First-principles data

Formula	Space group	Case	Theory	Result
In4Al3P6Sb	Cm	+3% shear strain between [001] and [010]	GGA-PBEsol	energy relative to the unstrained structure 2.901 meV atom⁻¹; shear stress τ 1.280 GPa
BeAl2Te3Se	P1	-3% uniaxial strain along [100]	r²SCAN	energy relative to the unstrained structure 3.306 meV atom⁻¹; uniaxial stress (tension positive) -1.241 GPa
Pb3SnS4	Amm2	+1.6% biaxial strain in the (001) plane	r2SCAN+rVV10	energy relative to the unstrained structure 5.226 meV atom⁻¹; mean in-plane normal stress in the tension-positive convention 2.004 GPa
Sn3InO	Pm-3m, #221	-1% biaxial strain parallel to (001)	SevenNet-l3i5 (machine-learned potential)	energy relative to the unstrained structure 0.489 meV atom⁻¹; mean in-plane normal stress in the tension-positive convention -0.355 GPa